First-principles data

crystal & space group & system & method & remark & result \\
\hline
ZnF2(110) surface & - & reaction Zn* + F* + HCOOH(g) → Zn(HCOO)* + HF(g) at a top Zn atom (originally bonded to 5 F), cell area 1.65 nm² & ωB97M-V//r²SCAN+rVV10 & not checked against measurements & ligand uptake energy (negative = exothermic) -0.62 eV \\
m-HfO2 & - & Y at the Hf position, q = -1, n_def = 1 × 10²⁰ cm⁻³, no scattering by free carriers & HSE06 (partly with r²SCAN force constants) + T-matrix and Boltzmann transport & the same calculation in r2SCAN missed its lab check on dopants that give free carriers; the defect's scattering is probably a little low; the host's anharmonic force constants fit less well than usual & average inverse phonon lifetime due to defects at 1.5 THz 0.65 ns⁻¹; average inverse phonon lifetime due to defects at 2 THz 1.9 ns⁻¹; average inverse phonon lifetime due to defects at 3 THz 12 ns⁻¹; average inverse phonon lifetime due to defects at 4 THz 43 ns⁻¹; average inverse phonon lifetime due to defects at 6 THz 49 ns⁻¹; average inverse phonon lifetime due to defects at 8 THz 87 ns⁻¹ \\
gas-phase ligand exchange Mo(CH2CHCH2)Cp(CO)2 + AlH3 → MoHCp(CO)2 + AlH2(CH2CHCH2) & - & - & transition-state theory with Eckart tunneling on ωB97M-V//ωB97X-D3(BJ) & not checked against measurements; one step's saddle wasn't found in DFT; the pair may be trapped as a complex & log₁₀ reaction probability per collision (100 °C, high-pressure limit) -14.4; log₁₀ reaction probability per collision (200 °C, high-pressure limit) -11.6; log₁₀ reaction probability per collision (300 °C, high-pressure limit) -10.3; log₁₀ reaction probability per collision (400 °C, high-pressure limit) -9.4 \\
interstitial Al in amorphous Al2SiO5 & - & charge state +1, E_F at midgap, averaged over the lowest-energy site of each cell & r²SCAN+rVV10 on r²SCAN geometries & not checked against measurements; a learned potential made the glass & solution energy with bulk aluminum as the reference state -0.50 eV; solution energy relative to an isolated Al atom -4.24 eV \\
YB6 & Pm-3m, cubic & r2SCAN-relaxed structure & r²SCAN + SOC + Boltzmann transport with a constant relaxation time & the same calculation in r2SCAN missed its lab check on Hall coefficients for a constant mean free path & ordinary R_H at 295 K (low-field limit, negative if electron-like) -3.80 ×10⁻¹⁰ m³/C \\
sinoite (Si2N2O) & - & B at the Si position, charge -1, atom: N with 1 B at 1.61 Å and 2 Si at 1.71 Å, 1.6 Å from the defect & PBEsol ΔSCF on r²SCAN geometries & such values missed their lab check & N 1s XPS chemical shift relative to the defect-free host -1.23 eV \\
La,Ti-codoped m-ZrO2 (P21/c), 12.5% La and 6.25% Ti per cation site, compensating V_O on 3.12% of O sites & - & stress-free, Zr26La4Ti2O62 SQS supercell, one configuration & r²SCAN+rVV10 & - & effective coordination number of oxygen 3.2; average first-shell bond length of O 2.135 Å \\
rutile-structured TiO2 with Ti-site Si substitution (1 in 8 f.u.) & - & epitaxial (101) film fully strained on RuO2, P-1 phase & HSE06 on r²SCAN+rVV10 geometries & not checked against measurements & calculated band gap 3.45 eV \\
amorphous Al2O3 with a surface OH density of 7.2 nm⁻² & - & surface Al atom (bonded to 5 O, and to F of the adsorbate; 1.8 Å below the adsorbate-free surface's top heavy atom) beside intact adsorbed SF4, surface coverage 0.90 nm⁻² & PBEsol ΔSCF on r²SCAN+rVV10 geometries & its lab check passed, but had no case like this; one small patch, and a learned potential made the glass; the surface is metastable, as it has a lower form; partly dissociated, with a bond stretched by over 18%; at best metastable, as a reacted form is lower & Al 2p3/2 BE shift from the substrate signal 0.80 eV \\
a single Cu adatom on W(110) under 3% of biaxial tension & - & - & transition-state theory on PBEsol with r²SCAN+rVV10's prefactor & not checked against measurements & hopping rate per path in the easiest direction at 25 °C 720000 s⁻¹; hopping rate per path in the easiest direction at 100 °C 1.2e+07 s⁻¹; hopping rate per path in the easiest direction at 250 °C 2.8e+08 s⁻¹; hopping rate per path in the easiest direction at 400 °C 1.7e+09 s⁻¹ \\
amorphous Ga-Zn oxide (Ga:Zn = 1:5) & - & Zn atom (bonded to 4 O; 2.47 Å from the defect) at interstitial H (charge +1; as a hydroxyl; nearest metals Zn at 2.3 Å, Zn at 2.4 Å, Zn at 2.5 Å, Zn at 2.7 Å and Zn at 3.0 Å) & LAK on r²SCAN geometries & such values missed their lab check; a learned potential made the glass & ⁶⁷Zn NQCC (C_Q) 24.3 MHz \\
gaseous V(iPr)4 & - & - & ωB97M-V//PBE0-D3(BJ) & - & ground-state spin multiplicity 2 \\
precursor complex in the gas-phase ligand metathesis of MoI4 with Si2H6 giving MoHI3 and SiH3SiH2I & - & total spin 1 & ωB97X-D3(BJ) & - & distance between the Mo and I atoms whose bond is broken in the reaction 2.53 Å; Mo–I Mayer BO (bond cleaved in the reaction) 1.25; distance between the Si and H atoms whose bond is broken in the reaction 1.48 Å; Si–H Mayer BO (bond cleaved in the reaction) 0.93; molybdenum–hydrogen distance for the bond that the reaction forms 3.35 Å; Mayer bond order (MBO) of the Mo–H bond created during the reaction 0.02 \\
non-polar orthorhombic (Pbcn) Hf0.5Zr0.5O2 with Gd on 6.25% of the cation sites and F on 3.12% of the anion sites & - & stress-free, one quasi-random Hf15Zr15Gd2O62F2 cell & HSE06 on r²SCAN+rVV10 geometries & not checked against measurements; 4f levels left out & calculated band gap (counting any defect levels) 6.26 eV \\
HfZrO4 & Pc, monoclinic & Sb at the Hf position, polar orthorhombic phase, Hf and Zr in alternate (001) planes, charge -2, spin 1/2, about C1 symmetry, nucleus: Zr with 7 O at 2.13 to 2.35 Å, with the most spin & HSE06 & not checked against measurements; this charge is never the stable one; a lower, rearranged state exists; the sign means little, as η is near 1 & ⁹¹Zr quadrupole coupling constant C_Q -24.6 MHz; asymmetry parameter η 0.91 \\
gas-phase reaction Hf(CH3O)(MeCp)2(CH3) → Hf(MeCp)2(CH3) + CH3O & - & - & r²SCAN-D4//PBE0-D3(BJ) & not checked against measurements & reaction enthalpy at 298 K 425.3 kJ mol⁻¹ \\